Computed values

| Crystal | Theory | Remark | Result |
|---|---|---|---|
| Si channel with an a-Hf₀.₆Ta₀.₄O₁.₃₄N₀.₅₇ dielectric | r²SCAN | a learned potential made the glass; this method failed its lab check | insulator density 8.819 g/cm³; insulator's optical permittivity 5.128 |
| tetragonal CuInSe₂(101)/tetragonal CuAlSe₂(101) | r²SCAN+rVV10 | not checked against measurements | valence offset (film less substrate) 0.18 eV; conduction offset (film less substrate) -1.32 eV |
| largely disordered CrHf on amorphous HfO2 with 4.5 O/nm² between them | r²SCAN | a learned potential made the glass | work function of the parted electrode 3.702 eV |
| crystalline W₃TaN₄ deposited on a-Al₂O₃ | r²SCAN with HSE06 band edges | a learned potential made the glass; doubtful | hole barrier 3.157 eV |
| orthorhombic OsP₂(010)/hexagonal WSe₂(0001) | r²SCAN+rVV10 with HSE06 band edges | - | valence offset (film less substrate) -0.85 eV; conduction offset (film less substrate) -0.88 eV |
| Au₂Ga contact on Si(110) | r²SCAN with HSE06 band edges | this method failed its lab check | electron barrier 0.76 eV; hole barrier 0.36 eV |
| zircon TbVO₄(100)/trigonal HfS₂(0001) | r²SCAN+rVV10 with HSE06 band edges | 4f levels left out | valence offset (film less substrate) -1.53 eV; conduction offset (film less substrate) 1.08 eV |
| tetragonal TiSb₂(110) contact to tetragonal SrCu₂O₂(100) | r²SCAN+rVV10 with HSE06 band edges | this method failed a lab check: a barrier's change between two metals on one substrate | electron barrier 1.45 eV; hole barrier 1.64 eV |
| junction between La₀.₅Bi₀.₅GaO₃ and K₀.₅Ag₀.₅SbO₃ (substrate: La₀.₅Bi₀.₅GaO₃(001)) | a dielectric-dependent hybrid with spin–orbit coupling | this method failed a lab check: barrier for electrons | electron barrier from the first layer into the second -3.094 eV |
| junction between Si₀.₁₂₅Ge₀.₈₇₅ and Si₀.₂₈₁₂₅Ge₀.₇₁₈₇₅ (substrate: Ge(001)) | HSE06 with spin–orbit coupling | - | electron barrier from the first layer into the second -0.130 eV; hole barrier from the first layer into the second 0.093 eV; theoretical first layer's gap 0.811 eV; theoretical second layer's gap 0.774 eV |
| tetragonal Si₃Ge(112) [diamond structure (110)]/tetragonal InGaP₂(100) [zincblende (110)], coincidence cell 2 | r²SCAN+rVV10 | not checked against measurements | valence offset (film less substrate) 0.32 eV; conduction offset (film less substrate) -0.61 eV |
| I-42d CuAlSe2(110) on F-43m BeTe(110) | r²SCAN+rVV10 with dielectric-dependent hybrid r²SCAN band edges | - | valence offset (film less substrate) -0.39 eV |
| Mg₃Zr deposited on a-SiO₂ | r²SCAN | a learned potential made the glass | effective work function 3.345 eV; work function of the parted electrode 3.339 eV |
| Sr(001) on V2C(111) (ζ-Fe2N structure) | r²SCAN+rVV10 | - | work of separation 1.78 J/m²; work of adhesion (at most twice the metal's surface energy) 0.84 J/m²; contact angle 0 degrees; spacing 1.75 Å |
| tetragonal MoO₂(101) on a cubic AlAs(110) substrate | r²SCAN+rVV10 | this method failed a lab check: work of separation | work of separation 1.12 J/m² |
| tetragonal TiSb₂(110) on a tetragonal V₈N(210) substrate | r²SCAN+rVV10 | - | work of separation 3.40 J/m²; shortest distance across 2.63 Å; contact potential 0.52 eV |